When the (100) surface plane of CaIrO$_{3}$ (Pnma, No. 62) (2 O termination above Ca) is calculated with r²SCAN, the local moment on the iridium atoms nearest the surface is 0.42 Bohr magnetons.

We ran r2SCAN+U on the (010) surface plane of CaFeGe$_{2}$O$_{6}$ (C2/c, No. 15) (2 O termination above Ca) and found that its local moment on the iron atoms nearest the surface is 3.30 Bohr magnetons.

When the (10-14) surface of GdAlO3 (R-3c) (ending in O over GdAlO) is calculated with r²SCAN, the local moment on the gadolinium atoms nearest the surface is 6.83 Bohr magnetons.

We ran r²SCAN on the (001) surface plane of Ca$_{3}$CrN$_{3}$ (Cmcm, No. 63) (Ca$_{3}$CrN$_{3}$ termination above Ca$_{3}$CrN$_{3}$) and found that its local moment on the chromium atoms nearest the surface is 0.05 Bohr magnetons.

When the (110) surface of MnCo3Ga2 (Cmmm) (ending in half a plane of Mn over Co) is calculated with r²SCAN, the local moment on the manganese atoms nearest the surface is 3.94 Bohr magnetons and the local moment on the cobalt atoms nearest the surface is 1.67 Bohr magnetons.

When the (10$\bar{1}$) surface plane of Sr$_{2}$HoRuO$_{6}$ (P2$_{1}$/c, No. 14) (O termination above O and O) is calculated with r²SCAN (remark: 4f moments left out), the local moment on the ruthenium atoms nearest the surface is 1.37 Bohr magnetons.

We ran r²SCAN on the (100) surface plane of orthorhombic YTiO$_{3}$ (2 O termination above Y) and found that its local moment on the titanium atoms nearest the surface is 0.47 Bohr magnetons.

When the (011) surface plane of TaMn$_{2}$B$_{4}$ (Immm, No. 71) (half a plane of Ta termination above Mn) is calculated with r²SCAN, the local moment on the manganese atoms nearest the surface is 3.21 Bohr magnetons.